{"formula": "Au4In3Sb", "sg": "Pmm2", "xc": "r2SCAN meta-GGA", "shortest Au–Sb distance [Å]": 2.78, "shortest Au–In distance [Å]": 2.80}
{"formula": "FeTaO4", "sg": "Pna21", "xc": "r2SCAN+U", "E_hull [meV per atom]": 16, "calculated density [g/cm^3]": 7.60, "SOC-corrected formation energy [eV atom⁻¹]": -2.573}